Computed values

harmonic transition-state theory on optB88-vdW//rev-vdW-DF2 gives the H-transfer step from adsorbed CHC(C)O to the Mo(321) surface, CHC(C)O* → CC(C)O* + H* (remark: the same calculation in rev-vdW-DF2 missed its lab check on barriers) a decadic logarithm of the forward rate coefficient in s⁻¹ at 200 °C of 3.5, a decadic logarithm of the forward rate coefficient in s⁻¹ at 300 °C of 5.2, a decadic logarithm of the forward rate coefficient in s⁻¹ at 400 °C of 6.5 and a log10(k_rev/s⁻¹) at 300 °C, per site at unit coverages of 4.4. harmonic transition-state theory on rev-vdW-DF2 predicts that O atom transfer from adsorbed CH3C(O)CHC(C)O to the Si-terminated CoSi2(111) surface, leaving CH3C(O)CHCC* (remark: this method missed its lab check on barriers; the surface itself rearranges) has a decadic logarithm of the forward rate coefficient in s⁻¹ at 200 °C of 4.6, a decadic logarithm of the forward rate coefficient in s⁻¹ at 300 °C of 6.1, a decadic logarithm of the forward rate coefficient in s⁻¹ at 400 °C of 7.1 and a log10(k_rev/s⁻¹) at 300 °C, per site at unit coverages of 8.1. harmonic transition-state theory on rev-vdW-DF2 predicts that TaI* + H* → Ta* + HI* on TaSi2 (10-12), Si-terminated surface (remark: this method missed its lab check on barriers) has a log10 of the forward rate constant in s⁻¹ at 200 °C, per site at unit coverages of -15.2, a log10 of the forward rate constant in s⁻¹ at 300 °C, per site at unit coverages of -10.2, a log10 of the forward rate constant in s⁻¹ at 400 °C, per site at unit coverages of -6.7 and a log10(k_rev/s⁻¹) at 300 °C, per site at unit coverages of 12.0. harmonic transition-state theory on rev-vdW-DF2 gives the reaction Ru(Me-amd)(CO)2* → Ru(CO)2* + Me-amd* on Ru/Si-terminated CsCl-type RuSi(110) (Me-amd: N,N'-dimethylacetamidinate) (remark: this method missed its lab check on barriers; the saddle has no imaginary mode on a rigid slab; the surface itself rearranges) a decadic logarithm of the forward rate coefficient in s⁻¹ at 200 °C of 6.9, a decadic logarithm of the forward rate coefficient in s⁻¹ at 300 °C of 8.1, a decadic logarithm of the forward rate coefficient in s⁻¹ at 400 °C of 8.9 and a log10(k_rev/s⁻¹) at 300 °C, per site at unit coverages of 8.4. harmonic transition-state theory on optB88-vdW//rev-vdW-DF2 gives SiH2F(ads) → SiH2(ads) + F(ads) on Si-terminated tetragonal WSi2(112) (remark: the same calculation in rev-vdW-DF2 missed its lab check on barriers) a decadic logarithm of the forward rate coefficient in s⁻¹ at 200 °C of 4.1, a decadic logarithm of the forward rate coefficient in s⁻¹ at 300 °C of 5.5, a decadic logarithm of the forward rate coefficient in s⁻¹ at 400 °C of 6.4 and a log10(k_rev/s⁻¹) at 300 °C, per site at unit coverages of 2.1. harmonic transition-state theory on r2SCAN+rVV10//rev-vdW-DF2 predicts that the reaction Ti(N(CH3)2)3(Cp)* + H* → Ti(N(CH3)2)3* + CpH* on Si-terminated C54-TiSi2(111) (remark: the same calculation in rev-vdW-DF2 missed its lab check on barriers; the saddle is only one stage's, and another may be higher; DFT didn't follow the whole path) has a log10 of the forward rate constant in s⁻¹ at 200 °C, per site at unit coverages of -7.2, a log10 of the forward rate constant in s⁻¹ at 300 °C, per site at unit coverages of -3.4, a log10 of the forward rate constant in s⁻¹ at 400 °C, per site at unit coverages of -0.7 and a log10(k_rev/s⁻¹) at 300 °C, per site at unit coverages of -2.0. harmonic transition-state theory on rev-vdW-DF2 gives the decomposition of *CCN to *CN and *C over γ-TiAl(110) with Al termination (remark: this method missed its lab check on barriers) a decadic logarithm of the forward rate coefficient in s⁻¹ at 200 °C of 1.6, a decadic logarithm of the forward rate coefficient in s⁻¹ at 300 °C of 3.7, a decadic logarithm of the forward rate coefficient in s⁻¹ at 400 °C of 5.1 and a log10(k_rev/s⁻¹) at 300 °C, per site at unit coverages of 4.8. harmonic transition-state theory on RPBE//rev-vdW-DF2 gives the H-transfer step from adsorbed C2H4 to the Ru(10-15) surface, C2H4* → CH2CH* + H* a decadic logarithm of the forward rate coefficient in s⁻¹ at 200 °C of 8.5, a decadic logarithm of the forward rate coefficient in s⁻¹ at 300 °C of 9.3, a decadic logarithm of the forward rate coefficient in s⁻¹ at 400 °C of 9.9, a log10(k_rev/s⁻¹) at 300 °C, per site at unit coverages of 10.5 and a log10 of the fraction of gas-phase collisions with the surface that lead to reaction at 300 °C of 0.0. harmonic transition-state theory on rev-vdW-DF2 predicts that the H-transfer step from adsorbed CH3C(CH2)CH3 to the Ir(111) surface, CH3C(CH2)CH3* → CH3C(CH)CH3* + H* (remark: this method missed its lab check on barriers) has a decadic logarithm of the forward rate coefficient in s⁻¹ at 200 °C of 11.3, a decadic logarithm of the forward rate coefficient in s⁻¹ at 300 °C of 11.5, a decadic logarithm of the forward rate coefficient in s⁻¹ at 400 °C of 11.7, a log10(k_rev/s⁻¹) at 300 °C, per site at unit coverages of 8.4 and a log10 of the fraction of gas-phase collisions with the surface that lead to reaction at 300 °C of 0.0. harmonic transition-state theory on r2SCAN+rVV10//rev-vdW-DF2 gives the splitting of adsorbed Ta(NH)F4 into adsorbed TaNF4 and one hydrogen adatom on the nitrogen-terminated (10-11) plane of epsilon-phase TaN (remark: the same calculation in rev-vdW-DF2 missed its lab check on barriers) a decadic logarithm of the forward rate coefficient in s⁻¹ at 200 °C of 4.8, a decadic logarithm of the forward rate coefficient in s⁻¹ at 300 °C of 6.4, a decadic logarithm of the forward rate coefficient in s⁻¹ at 400 °C of 7.5 and a log10(k_rev/s⁻¹) at 300 °C, per site at unit coverages of -2.8. harmonic transition-state theory on r2SCAN+rVV10//rev-vdW-DF2 gives H atom transfer from adsorbed SiHF to the Si-terminated Mo3Si(110) surface, leaving SiF* (remark: the same calculation in rev-vdW-DF2 missed its lab check on barriers) a decadic logarithm of the forward rate coefficient in s⁻¹ at 200 °C of 10.3, a decadic logarithm of the forward rate coefficient in s⁻¹ at 300 °C of 10.8 and a decadic logarithm of the forward rate coefficient in s⁻¹ at 400 °C of 11.2. harmonic transition-state theory on r2SCAN+rVV10//rev-vdW-DF2 gives the surface dissociation step CH3CH2CH2* + * → CH3CHCH2* + H* on Al/Ir-terminated IrAl(110) (remark: the same calculation in rev-vdW-DF2 missed its lab check on barriers) a decadic logarithm of the forward rate coefficient in s⁻¹ at 200 °C of 8.1, a decadic logarithm of the forward rate coefficient in s⁻¹ at 300 °C of 8.9, a decadic logarithm of the forward rate coefficient in s⁻¹ at 400 °C of 9.5 and a log10(k_rev/s⁻¹) at 300 °C, per site at unit coverages of 1.3. harmonic transition-state theory on rev-vdW-DF2 predicts that the reaction NH3* + Cl* → NH2* + HCl* on W(110) (remark: this method missed its lab check on barriers; only an estimate, as no saddle converged) has a log10 of the forward rate constant in s⁻¹ at 200 °C, per site at unit coverages of -4.9, a log10 of the forward rate constant in s⁻¹ at 300 °C, per site at unit coverages of -1.9, a log10 of the forward rate constant in s⁻¹ at 400 °C, per site at unit coverages of 0.2 and a log10(k_rev/s⁻¹) at 300 °C, per site at unit coverages of 9.7. harmonic transition-state theory on RPBE//rev-vdW-DF2 predicts that the reaction Mo(CH3C(CH2)(CH3)N)* → Mo* + CH3C(CH2)(CH3)N* on Mo/Si-terminated tetragonal MoSi2(110) (remark: the saddle has no imaginary mode on a rigid slab) has a decadic logarithm of the forward rate coefficient in s⁻¹ at 200 °C of 3.0, a decadic logarithm of the forward rate coefficient in s⁻¹ at 300 °C of 4.8, a decadic logarithm of the forward rate coefficient in s⁻¹ at 400 °C of 6.0 and a log10(k_rev/s⁻¹) at 300 °C, per site at unit coverages of 4.4. harmonic transition-state theory on rev-vdW-DF2 gives CHNH* → CH* + NH* on Al-terminated Al3Ta(110) (remark: this method missed its lab check on barriers) a decadic logarithm of the forward rate coefficient in s⁻¹ at 200 °C of 5.1, a decadic logarithm of the forward rate coefficient in s⁻¹ at 300 °C of 6.5, a decadic logarithm of the forward rate coefficient in s⁻¹ at 400 °C of 7.4 and a log10(k_rev/s⁻¹) at 300 °C, per site at unit coverages of -1.8. harmonic transition-state theory on r2SCAN+rVV10//rev-vdW-DF2 gives Ti(NH)I(a) → TiI(a) + NH(a), TiN(100), N/Ti termination (remark: the same calculation in rev-vdW-DF2 missed its lab check on barriers) a decadic logarithm of the forward rate coefficient in s⁻¹ at 200 °C of -15.2, a decadic logarithm of the forward rate coefficient in s⁻¹ at 300 °C of -10.3, a decadic logarithm of the forward rate coefficient in s⁻¹ at 400 °C of -6.9 and a log10(k_rev/s⁻¹) at 300 °C, per site at unit coverages of 10.1. harmonic transition-state theory on rev-vdW-DF2 gives the dissociation of adsorbed cyclo[C(CH2CH3)(SiH2)CHCHCHCH] into adsorbed EtCp and SiH2 on the Si-terminated (111) surface of NiSi2 (remark: this method missed its lab check on barriers) a decadic logarithm of the forward rate coefficient in s⁻¹ at 200 °C of 3.1, a decadic logarithm of the forward rate coefficient in s⁻¹ at 300 °C of 4.8, a decadic logarithm of the forward rate coefficient in s⁻¹ at 400 °C of 6.1 and a log10(k_rev/s⁻¹) at 300 °C, per site at unit coverages of 2.2. harmonic transition-state theory on r2SCAN+rVV10//rev-vdW-DF2 gives the reaction SiH4* + Cl* → SiH3* + HCl* on Sc/Si-terminated ScSi(010) (axes c < a < b) (remark: the same calculation in rev-vdW-DF2 missed its lab check on barriers; the program warned about an electronic state; freeing the products takes more than this barrier; probably too high; no saddle, and the path may rise further; a reactant or product has no intact minimum) a log10 of the forward rate constant in s⁻¹ at 200 °C, per site at unit coverages of -12.9, a log10 of the forward rate constant in s⁻¹ at 300 °C, per site at unit coverages of -8.1 and a log10 of the forward rate constant in s⁻¹ at 400 °C, per site at unit coverages of -4.8. harmonic transition-state theory on rev-vdW-DF2 gives the reaction C2* → 2 C* on Ni/Si-terminated NiSi(111) (remark: this method missed its lab check on barriers) a decadic logarithm of the forward rate coefficient in s⁻¹ at 200 °C of -7.2, a decadic logarithm of the forward rate coefficient in s⁻¹ at 300 °C of -3.6 and a decadic logarithm of the forward rate coefficient in s⁻¹ at 400 °C of -1.1. harmonic transition-state theory on rev-vdW-DF2 gives the reaction SiHN(CH3)2* → SiN(CH3)2* + H* on Si-terminated Mo5Si3(110) (remark: this method missed its lab check on barriers) a decadic logarithm of the forward rate coefficient in s⁻¹ at 200 °C of 8.3, a decadic logarithm of the forward rate coefficient in s⁻¹ at 300 °C of 9.2, a decadic logarithm of the forward rate coefficient in s⁻¹ at 400 °C of 9.8 and a log10(k_rev/s⁻¹) at 300 °C, per site at unit coverages of 5.8. harmonic transition-state theory on RPBE//rev-vdW-DF2 predicts that the surface step RhCl(CO)2* + Zn* → Rh(CO)2* + ZnCl* on the (111) face of rhodium (remark: close to its periodic image, so may depend on the cell's size; a lower path, on which other bonds change too, may exist) has a log10 of the forward rate constant in s⁻¹ at 200 °C, per site at unit coverages of 11.2, a log10 of the forward rate constant in s⁻¹ at 300 °C, per site at unit coverages of 11.6, a log10 of the forward rate constant in s⁻¹ at 400 °C, per site at unit coverages of 11.9 and a log10(k_rev/s⁻¹) at 300 °C, per site at unit coverages of 8.0. harmonic transition-state theory on RPBE//rev-vdW-DF2 predicts that the reaction Al(CH3CH(CH2)CH3)3I* → Al(CH3CH(CH2)CH3)3* + I* on Al-terminated θ-CuAl2(001) has a decadic logarithm of the forward rate coefficient in s⁻¹ at 200 °C of 7.6, a decadic logarithm of the forward rate coefficient in s⁻¹ at 300 °C of 8.5, a decadic logarithm of the forward rate coefficient in s⁻¹ at 400 °C of 9.1 and a log10(k_rev/s⁻¹) at 300 °C, per site at unit coverages of 8.4. harmonic transition-state theory on optB88-vdW//rev-vdW-DF2 predicts that the reaction CN* → C* + N* on Ni-terminated δ-Ni2Si(100) (axes b < a < c) (remark: the same calculation in rev-vdW-DF2 missed its lab check on barriers; the surface itself rearranges; a much lower path may exist) has a decadic logarithm of the forward rate coefficient in s⁻¹ at 200 °C of -17.2, a decadic logarithm of the forward rate coefficient in s⁻¹ at 300 °C of -12.0, a decadic logarithm of the forward rate coefficient in s⁻¹ at 400 °C of -8.4 and a log10(k_rev/s⁻¹) at 300 °C, per site at unit coverages of 2.3. harmonic transition-state theory on optB88-vdW//rev-vdW-DF2 gives the reaction Co(tmeda)* → Co* + tmeda* on Co/Si-terminated CoSi(100) (tmeda: tetramethylethylenediamine) (remark: the same calculation in rev-vdW-DF2 missed its lab check on barriers; DFT didn't follow the whole path) a decadic logarithm of the forward rate coefficient in s⁻¹ at 200 °C of -1.1, a decadic logarithm of the forward rate coefficient in s⁻¹ at 300 °C of 1.3, a decadic logarithm of the forward rate coefficient in s⁻¹ at 400 °C of 2.9 and a log10(k_rev/s⁻¹) at 300 °C, per site at unit coverages of 4.8.